Relaxed structures from a DFT study of these cases:
- an S vacancy with added F near the interface of amorphous HfO2 on monolayer WS2
- an S vacancy near the interface of amorphous HfO2 on monolayer WS2

They can include metastable forms and reference structures, such as a clean host or a free molecule. Learned potentials proposed many of the starting structures, and made any amorphous part.

A periodic cell (FH8Hf46O96S32W16, charge -1), relaxed in HSE06+D3(BJ):
199
Lattice="12.6808 0 0 0 10.9819 0 0 0 19.6542" pbc="T T T"
S 1.536 1.388 1.495
S 4.677 1.396 1.51
S 7.843 1.381 1.46
S 11.053 1.391 1.476
S 3.11 4.136 1.536
S 6.256 4.135 1.5
S 9.453 4.118 1.473
S 12.637 4.126 1.485
S 1.538 6.874 1.501
S 7.841 6.875 1.489
S 11.039 6.861 1.463
S 3.123 9.632 1.509
S 6.268 9.618 1.517
S 9.455 9.623 1.474
S 12.644 9.621 1.463
S 4.669 6.899 1.554
W 6.274 0.471 3.041
W 9.451 0.467 2.999
W 12.624 0.462 3.027
W 7.862 3.214 3.017
W 11.038 3.219 3.03
W 9.442 5.954 3.013
W 12.623 5.958 3.031
W 1.529 8.706 3.04
W 7.869 8.707 3.04
W 11.047 8.702 3.002
W 3.102 0.475 3.064
W 1.52 3.211 3.063
W 4.695 3.217 3.072
W 3.102 5.963 3.083
W 6.274 5.962 3.059
W 4.693 8.719 3.083
S 7.885 1.373 4.538
S 11.017 6.875 4.55
S 1.495 1.372 4.594
S 4.699 1.382 4.615
S 11.016 1.376 4.569
S 3.105 4.126 4.629
S 6.3 4.129 4.599
S 9.444 4.13 4.574
S 12.607 4.14 4.591
S 1.506 6.883 4.607
S 4.701 6.878 4.628
S 7.878 6.876 4.588
S 3.092 9.626 4.617
S 6.3 9.632 4.614
S 9.471 9.619 4.558
S 12.618 9.608 4.563
H 11.319 7.354 6.915
F 7.312 2.32 7.012
H 8.329 0.461 7.197
O 2.44 1.94 7.236
O 12.19 2.564 7.284
O 11.851 10.541 7.268
O 9.159 0.005 7.364
H 6.24 5.476 7.403
O 12.155 7.454 7.377
O 3.533 6.734 7.548
H 8.678 2.714 7.621
O 1.531 4.77 7.606
O 6.63 6.344 7.574
Hf 10.869 1.209 7.676
O 5.12 4.005 7.712
O 4.216 9.737 7.875
O 1.812 9.682 8.01
O 9.517 2.813 8.104
Hf 2.943 0.408 8.343
O 4.948 1.03 8.349
Hf 3.476 4.893 8.251
Hf 1.097 2.851 8.354
O 11.017 5.043 8.432
O 7.483 9.043 8.476
Hf 12.548 9.215 8.463
Hf 6.169 2.617 8.618
Hf 0.078 5.816 8.628
Hf 3.186 8.196 8.74
Hf 5.866 10.199 8.922
O 1.242 7.483 9.167
O 7.372 0.666 9.284
O 0.98 1.11 9.326
Hf 7.135 7.13 9.251
O 10.593 8.779 9.393
Hf 9.051 10.097 9.399
O 2.989 3.266 9.546
O 7.418 4.197 9.492
O 8.981 6.368 9.457
O 10.578 0.595 9.559
Hf 9.548 4.344 9.577
O 5.222 8.084 9.641
O 0.657 4.253 10.012
O 3.511 5.696 10.118
O 3.055 0.105 10.356
O 0.364 9.672 10.412
O 12.105 6.532 10.489
O 5.81 2.527 10.621
O 11.085 3.174 10.605
O 8.363 8.541 10.841
O 5.687 10.568 10.845
Hf 10.113 7.31 10.938
O 3.006 8.259 10.899
O 6.452 6.178 11.005
O 8.499 2.643 11.129
Hf 1.079 0.494 11.229
Hf 0.807 7.901 11.254
O 8.811 10.924 11.31
Hf 7.024 1.083 11.421
Hf 10.244 1.562 11.359
Hf 2.734 4.052 11.379
O 10.177 5.312 11.41
Hf 4.572 6.86 11.403
Hf 6.773 4.14 11.51
Hf 12.101 4.678 11.664
Hf 3.942 10.113 11.884
O 1.408 5.541 12.01
O 1.702 2.32 12.086
O 11.532 8.24 12.143
O 4.754 4.484 12.181
O 11.981 0.773 12.27
O 5.216 8.555 12.493
O 1.983 10.248 12.546
Hf 8.187 9.312 12.759
O 8.076 4.701 13.045
O 9.182 7.403 12.994
O 4.428 0.537 13.128
O 6.731 2.462 13.069
O 1.406 7.91 13.12
O 7.076 10.906 13.184
O 9.748 1.693 13.344
O 3.682 6.606 13.274
O 12.239 3.609 13.394
O 9.873 9.838 13.543
O 2.7 4.05 13.642
O 12.113 6.178 13.721
Hf 1.703 6.095 14.048
Hf 10.964 7.962 14.065
Hf 11.109 0.366 14.181
Hf 1.254 2.616 14.151
O 5.946 6.013 14.22
Hf 8.455 3.035 14.27
Hf 5.817 0.908 14.444
Hf 4.546 4.533 14.42
Hf 7.988 6.299 14.41
Hf 5.004 7.833 14.378
O 7.151 8.346 14.431
Hf 1.529 9.468 14.442
O 12.171 9.586 14.581
O 1.624 0.557 14.704
O 3.486 9.11 14.883
O 4.715 2.553 15.106
Hf 11.488 4.803 15.216
O 9.934 6.22 15.16
O 0.863 4.561 15.344
O 12.371 1.787 15.369
O 7.464 1.81 15.539
O 10.107 3.303 15.471
O 7.757 4.551 15.518
O 3.312 5.751 15.542
O 1.295 7.545 15.451
O 5.661 10.28 15.659
O 10.117 0.558 15.854
O 9.867 8.741 15.921
O 2.204 2.614 16.115
O 5.179 7.814 16.414
O 11.916 6.529 16.511
O 7.781 6.949 16.502
O 5.229 4.526 16.6
Hf 7.02 8.919 16.628
Hf 1.23 0.746 16.745
O 1.581 9.691 16.697
Hf 3.829 9.518 16.888
Hf 11.161 2.102 17.059
Hf 4.181 2.498 17.075
Hf 10.102 7.142 17.142
O 11.768 4.081 17.187
O 8.016 10.546 17.203
O 3.292 0.556 17.299
Hf 1.168 3.999 17.313
Hf 7.143 5.083 17.336
Hf 0.76 7.732 17.306
O 12.009 0.152 17.438
Hf 10.197 10.205 17.398
Hf 7.696 1.582 17.502
Hf 3.739 5.987 17.478
O 2.999 7.919 17.842
O 5.746 1.599 17.89
O 1.569 5.926 17.904
O 0.505 2.23 18.035
O 11.533 8.49 17.973
O 3.192 4.002 18.066
O 9.686 1.297 18.22
O 7.775 3.455 18.151
O 9.105 5.677 18.247
O 5.579 9.505 18.165
O 8.875 8.527 18.286
O 5.612 6.058 18.537
H 5.76 10.393 18.498
H 9.476 4.898 18.667
H 5.764 6.787 19.142
H 8.747 8.368 19.222

A periodic cell (H8Hf46O96S32W16), relaxed in r2SCAN+rVV10:
198
Lattice="12.6808 0 0 0 10.9819 0 0 0 19.6542" pbc="T T T"
S 1.396 1.431 1.516
S 4.547 1.437 1.525
S 7.714 1.431 1.496
S 10.909 1.436 1.518
S 2.972 4.173 1.545
S 6.13 4.171 1.509
S 9.324 4.155 1.499
S 12.499 4.162 1.508
S 1.403 6.916 1.503
S 4.537 6.939 1.54
S 7.715 6.918 1.486
S 10.908 6.904 1.469
S 2.988 9.68 1.512
S 6.134 9.679 1.528
S 9.319 9.689 1.497
S 12.508 9.673 1.472
W 9.31 6 3.037
W 10.919 8.743 3.022
W 2.968 0.518 3.091
W 6.14 0.522 3.084
W 9.306 0.524 3.061
W 12.49 0.502 3.067
W 1.387 3.254 3.098
W 4.562 3.261 3.095
W 7.729 3.263 3.059
W 10.906 3.267 3.081
W 2.973 6.008 3.096
W 6.142 6.008 3.068
W 12.492 6.003 3.056
W 1.397 8.748 3.057
W 7.725 8.748 3.054
W 4.56 8.761 3.094
S 1.364 1.412 4.641
S 7.727 1.442 4.636
S 10.886 1.418 4.636
S 6.16 4.185 4.635
S 9.31 4.189 4.628
S 12.481 4.193 4.643
S 1.383 6.925 4.638
S 4.572 6.923 4.648
S 7.739 6.921 4.615
S 10.886 6.918 4.586
S 9.329 9.642 4.577
S 12.489 9.639 4.599
S 2.963 9.663 4.649
S 4.557 1.43 4.659
S 2.981 4.177 4.668
S 6.16 9.667 4.651
H 9.007 10.201 6.691
H 11.281 7.368 6.965
O 2.459 1.956 7.214
O 12.146 2.573 7.31
O 11.943 10.594 7.288
H 6.283 5.454 7.4
O 12.144 7.45 7.39
O 9.196 10.833 7.395
O 3.594 6.686 7.531
Hf 10.833 1.194 7.594
O 1.561 4.753 7.605
O 6.643 6.335 7.587
O 5.224 3.923 7.692
O 4.285 9.737 7.847
O 1.882 9.675 7.992
O 9.239 2.644 8.172
Hf 3.544 4.826 8.208
Hf 3.006 0.419 8.312
O 5.032 1.066 8.282
Hf 1.098 2.831 8.354
O 11.03 4.94 8.388
O 7.537 9.034 8.462
Hf 12.626 9.218 8.454
H 8.703 1.951 8.619
Hf 0.091 5.791 8.595
Hf 6.296 2.609 8.711
Hf 3.253 8.167 8.713
Hf 5.939 10.228 8.853
O 1.291 7.449 9.126
O 7.441 0.808 9.2
O 1.036 1.085 9.313
Hf 7.171 7.115 9.264
O 9.042 6.367 9.425
O 10.659 8.775 9.402
Hf 9.119 10.04 9.409
O 10.552 0.619 9.503
O 3.019 3.235 9.523
O 7.414 4.27 9.53
Hf 9.566 4.331 9.578
O 5.266 8.083 9.624
O 0.693 4.234 10.006
O 3.589 5.666 10.071
O 3.14 0.113 10.315
O 0.429 9.651 10.402
O 12.118 6.505 10.451
O 5.801 2.549 10.6
O 11.12 3.159 10.588
O 8.405 8.524 10.831
O 5.797 10.578 10.784
Hf 10.148 7.291 10.949
O 3.044 8.244 10.875
O 8.524 2.644 11.085
O 6.516 6.223 11.057
Hf 1.138 0.484 11.22
Hf 0.85 7.855 11.226
Hf 10.289 1.548 11.341
Hf 2.764 4.051 11.346
O 8.814 10.929 11.285
O 10.193 5.284 11.398
Hf 4.601 6.856 11.392
Hf 7.061 1.105 11.458
Hf 6.797 4.187 11.543
Hf 12.133 4.663 11.655
Hf 4.021 10.117 11.837
O 1.452 5.567 11.97
O 1.744 2.316 12.065
O 11.576 8.228 12.127
O 12.021 0.751 12.235
O 4.789 4.508 12.168
O 5.287 8.569 12.47
O 2.082 10.264 12.532
Hf 8.211 9.306 12.753
O 4.534 0.566 13.047
O 8.13 4.707 13.039
O 9.223 7.394 12.987
O 6.76 2.491 13.053
O 1.431 7.926 13.095
O 7.146 10.93 13.208
O 9.777 1.696 13.321
O 3.712 6.636 13.262
O 12.274 3.592 13.378
O 9.912 9.838 13.513
O 2.738 4.06 13.619
O 12.148 6.165 13.681
Hf 1.744 6.105 14.031
Hf 1.303 2.617 14.14
Hf 11.013 7.957 14.061
Hf 11.144 0.368 14.172
O 5.981 6.009 14.21
Hf 8.498 3.041 14.276
Hf 4.582 4.53 14.429
Hf 8.023 6.305 14.409
Hf 5.045 7.845 14.366
O 7.193 8.353 14.427
Hf 1.579 9.479 14.419
Hf 5.849 0.907 14.459
O 12.212 9.592 14.574
O 1.683 0.572 14.683
O 3.531 9.127 14.868
O 4.744 2.548 15.101
O 9.966 6.204 15.148
Hf 11.526 4.801 15.198
O 0.902 4.572 15.327
O 12.411 1.786 15.358
O 1.359 7.551 15.43
O 7.495 1.813 15.53
O 10.145 3.295 15.469
O 7.788 4.549 15.517
O 3.347 5.748 15.536
O 5.693 10.28 15.654
O 10.144 0.56 15.839
O 9.884 8.743 15.903
O 2.247 2.628 16.107
O 11.959 6.567 16.445
O 5.218 7.805 16.4
O 7.824 6.946 16.495
O 5.269 4.524 16.601
Hf 7.072 8.912 16.626
Hf 1.264 0.753 16.733
O 1.617 9.7 16.677
Hf 3.871 9.529 16.88
Hf 11.197 2.113 17.054
Hf 4.216 2.507 17.081
Hf 10.139 7.139 17.125
O 11.801 4.108 17.177
O 8.051 10.553 17.194
O 3.329 0.563 17.294
Hf 1.208 4.014 17.301
Hf 7.177 5.087 17.339
Hf 0.799 7.75 17.287
O 12.046 0.153 17.424
Hf 10.231 10.207 17.389
Hf 7.731 1.588 17.498
Hf 3.78 6.004 17.475
O 3.04 7.933 17.835
O 5.781 1.595 17.889
O 1.598 5.943 17.89
O 0.534 2.243 18.024
O 11.565 8.492 17.961
O 3.23 4.015 18.073
O 9.724 1.305 18.216
O 7.808 3.46 18.162
O 9.148 5.68 18.241
O 5.627 9.482 18.159
O 8.903 8.526 18.275
O 5.653 6.088 18.538
H 5.818 10.36 18.526
H 9.525 4.894 18.655
H 5.816 6.87 19.079
H 8.773 8.337 19.21
